Relaxed structures from a DFT study of these cases, among others:
- the reaction HBr(g) → HBr(surface, split or whole) on a rearranged form of bare monoclinic HfO2(001), after adsorbing 0.9 HBr per nm²
- the reaction HBr(g) → HBr(surface, split or whole) on a rearranged form of bare monoclinic HfO2(001), after adsorbing 2.8 HBr per nm²
- the removal of one surface atom as H2O(g) on a rearranged form of bare monoclinic HfO2(001), after adsorbing 2.8 HBr per nm²
- the reaction HBr(g) → HBr(surface, split or whole) on a rearranged form of bare monoclinic HfO2(001), after adsorbing 5.7 HBr per nm²
- the removal of one surface atom as HfBr4(g) on a rearranged form of bare monoclinic HfO2(001), after adsorbing 5.7 HBr per nm²
- the removal of one surface atom as H2O(g) on a rearranged form of bare monoclinic HfO2(001), after adsorbing 5.7 HBr per nm²
- the reaction HBr(g) → HBr(surface, split or whole) on a rearranged form of bare monoclinic HfO2(001), after adsorbing 8.5 HBr per nm²
- the removal of one surface atom as HfBr4(g) on a rearranged form of bare monoclinic HfO2(001), after adsorbing 8.5 HBr per nm²

They can include metastable forms and reference structures, such as a clean host or a free molecule. Learned potentials proposed many of the starting structures, and made any amorphous part.

The surface at one coverage (Br12H12Hf32O64), relaxed in r2SCAN+rVV10 with the first 24 atoms held:
120
Lattice="10.179 0 0 0 10.3684 0 0 0 29" pbc="T T F"
O 4.043 3.686 2
O 9.132 3.686 2
O 4.043 8.87 2
O 9.132 8.87 2
O 1.29 1.035 2.263
O 6.38 1.035 2.263
O 1.29 6.219 2.263
O 6.38 6.219 2.263
Hf 2.806 4.949 2.895
Hf 7.896 4.949 2.895
Hf 2.806 10.133 2.895
Hf 7.896 10.133 2.895
Hf 0.106 2.399 3.099
Hf 5.196 2.399 3.099
Hf 0.106 7.583 3.099
Hf 5.196 7.583 3.099
O 1.55 3.67 3.667
O 6.64 3.67 3.667
O 1.55 8.854 3.667
O 6.64 8.854 3.667
O 3.633 1.3 3.998
O 8.723 1.3 3.998
O 3.633 6.484 3.998
O 8.723 6.484 3.998
O 9.033 3.962 4.538
O 3.944 3.965 4.564
O 3.927 9.145 4.59
O 9.025 9.156 4.564
O 0.861 1.607 5.018
O 5.958 1.59 5.001
O 0.874 6.792 4.999
O 5.961 6.779 4.993
Hf 7.575 2.806 5.441
Hf 7.573 7.981 5.444
Hf 2.496 2.795 5.453
Hf 2.474 7.991 5.48
Hf 4.751 0.211 5.832
Hf 9.84 0.216 5.833
Hf 4.76 5.397 5.826
Hf 9.853 5.384 5.8
O 1.269 4.184 6.261
O 6.355 4.192 6.261
O 6.314 9.317 6.301
O 1.25 9.367 6.294
O 3.181 1.273 6.736
O 8.256 1.293 6.745
O 8.284 6.467 6.731
O 3.172 6.473 6.778
O 3.607 3.818 7.117
O 8.73 3.836 7.057
O 8.688 8.998 7.098
O 3.59 9.004 7.203
O 0.397 0.919 7.73
O 5.54 0.954 7.672
O 0.441 6.134 7.668
O 5.521 6.158 7.678
Hf 2.097 4.966 8.06
Hf 7.206 4.958 8.078
Hf 2.045 10.127 8.129
Hf 7.169 10.135 8.062
Hf 9.362 7.528 8.425
Hf 4.312 2.357 8.46
Hf 9.377 2.438 8.456
Hf 4.322 7.53 8.513
O 5.935 3.564 8.849
O 0.862 3.588 8.88
O 0.862 8.648 8.927
O 5.888 8.805 9.012
O 2.691 1.356 9.324
O 7.733 6.59 9.337
O 7.893 1.265 9.389
O 2.717 6.449 9.483
O 8.288 3.89 9.564
O 8.338 9.15 9.632
O 3.332 3.929 9.711
O 3.143 9.024 9.819
O 5.161 1.747 10.307
O 5.105 6.732 10.342
O 10.126 6.763 10.312
O 0.004 1.706 10.411
Hf 1.733 2.697 10.53
H 3.758 9.453 10.462
Hf 6.877 2.877 10.594
Hf 6.811 7.883 10.643
H 9.704 6.027 10.773
Hf 1.585 7.847 10.777
H 4.96 0.994 10.893
Hf 8.975 0.173 11.029
Hf 3.815 5.387 11.137
O 0.756 9.625 11.432
O 5.598 4.24 11.501
O 1.781 4.586 11.485
O 7.388 1.221 11.798
O 8.176 8.846 11.974
O 2.936 7.067 12.136
Br 5.108 9.499 12.141
H 1.225 10.136 12.12
H 6.056 4.721 12.231
H 1.256 4.781 12.274
Br 8.829 3.799 12.576
H 7.133 1.204 12.741
Br 2.638 1.685 12.74
H 8.131 8.712 12.926
Br 6.906 6.497 13.017
Br 0.229 7.047 13.386
Br 9.55 0.522 13.86
Br 3.841 4.757 13.867
Hf 2.682 7.121 14.213
H 5.49 7.194 14.376
H 1.326 2.803 14.459
Br 6.29 2.096 14.703
O 4.716 7.569 14.87
O 0.663 3.269 15.004
H 4.886 8.508 15.033
Br 2.44 9.471 15.067
Hf 8.712 2.76 15.172
H 1.073 4.058 15.429
Br 8.324 5.021 16.11
Br 1.88 6.006 16.378
Br 9.028 1.515 17.285
